Calculated properties

MeNH2 adsorbed on Si(100)-(2×1), with one H on each dimer atom, molecularly adsorbed at 0.85 per nm² / RPA+rSE@PBEsol//r2SCAN+rVV10 (remark: not checked against measurements) / E_slab+ads − E_slab − E_ads,free: -0.31 eV
SbH3 adsorbed on hydroxylated α-cristobalite SiO2(101) with 4.9 single Si–OH groups per nm², molecularly adsorbed at 0.61 per nm² / ωB97M-V//r2SCAN+rVV10 (remark: the same calculation in r2SCAN+rVV10 missed its lab check) / E_slab+ads − E_slab − E_ads,free: -0.29 eV
CHCCHO on Cu(111) / r2SCAN+rVV10//rev-vdW-DF2 (remark: the same calculation in rev-vdW-DF2 missed its lab check) / chemisorption or physisorption energy (negative if bound): -2.31 eV / formation energy relative to CH4(g), H2O(g) and H2(g): 5.34 eV
TaCl5/a-Al2O3 with 7.2 surface OH groups per nm², molecularly adsorbed at 0.90 per nm² / HSE06-D3//r2SCAN+rVV10 (remark: not checked against measurements; one small patch, and a learned potential made the glass; the surface is metastable, as it has a lower form; a bond of the surface opens) / E_slab+ads − E_slab − E_ads,free: -2.30 eV
SiMe3(NMe2) adsorbed on bare monoclinic ZrO2(-111), molecularly adsorbed at 0.75 per nm² / RPA+rSE@PBEsol//r2SCAN+rVV10 (remark: not checked against measurements) / E_slab+ads − E_slab − E_ads,free: -1.38 eV
TiCl4 adsorbed on bare 4H-SiC(11-20), coverage 0.93 per nm², intact / RPA+rSE@PBEsol//r2SCAN+rVV10 (remark: not checked against measurements) / E_slab+ads − E_slab − E_ads,free: -3.08 eV
H2S adsorbate on a bare m-HfO2(-111) slab, molecularly adsorbed at 0.76 per nm² / HSE06-D3//r2SCAN+rVV10 (remark: not checked against measurements; at best metastable, as a reacted form is lower in r2SCAN+rVV10) / E_slab+ads − E_slab − E_ads,free: -0.94 eV
Al(CH3)2Cl adsorbed on Ru(0001) / optB88-vdW//rev-vdW-DF2 (remark: the same calculation in rev-vdW-DF2 missed its lab check; some starts fell apart, so it may be short-lived) / chemisorption or physisorption energy (negative if bound): -1.78 eV / E_f (vs. Al(s), CH4(g), HCl(g), H2(g)): -1.85 eV
EtSH adsorbed on fluorinated bixbyite Y2O3(111), with 3.1 bridging F per nm², molecularly adsorbed at 0.52 per nm² / ωB97M-V//r2SCAN+rVV10 (remark: not checked against measurements; at best metastable, as a reacted form is lower in r2SCAN+rVV10) / E_slab+ads − E_slab − E_ads,free: -1.01 eV
pyridine adsorbed on amorphous InGaZnO4 with 6.9 OH per nm², coverage 0.86 per nm², intact / HSE06-D3//r2SCAN+rVV10 (remark: not checked against measurements; one small patch, and a learned potential made the glass; the surface is metastable, as it has a lower form; a bond of the surface opens) / E_slab+ads − E_slab − E_ads,free: -1.16 eV
N(CH3)3 on Mo(110) / rev-vdW-DF2 (remark: this method missed its lab check) / chemisorption or physisorption energy (negative if bound): -1.18 eV / formation energy relative to CH4(g), NH3(g) and H2(g): 1.45 eV
AlH2(CH3)/Al3Ta(110) (Al-terminated) / RPBE//rev-vdW-DF2 (remark: the same calculation in rev-vdW-DF2 missed its lab check) / chemisorption or physisorption energy (negative if bound): -1.70 eV / formation energy, ΔE_form, using solid Al, CH4 gas and H2 gas as references: -0.16 eV
benzaldehyde adsorbed on β-Si3N4(0001) with 6.0 NH2 and 6.0 NH per nm², molecularly adsorbed at 0.67 per nm² / r2SCAN+rVV10 (remark: not checked against measurements) / E_slab+ads − E_slab − E_ads,free: -0.56 eV
additional I adatom on Rh(111) already carrying 6.0 I atoms/nm², periodic surface cell of 1.01 square nanometres / rev-vdW-DF2 (remark: this method missed its lab check on clean surfaces) / chemisorption or physisorption energy (negative if bound): -2.31 eV / ΔE_ads relative to the clean surface (positive = weaker adsorption): 1.08 eV
O2 on Ir(111) in the presence of preadsorbed EtCp (1.2 ligands/nm²), periodic surface cell of 1.61 square nanometres / RPBE//rev-vdW-DF2 (remark: the same calculation in rev-vdW-DF2 missed its lab check on clean surfaces) / chemisorption or physisorption energy (negative if bound): -0.92 eV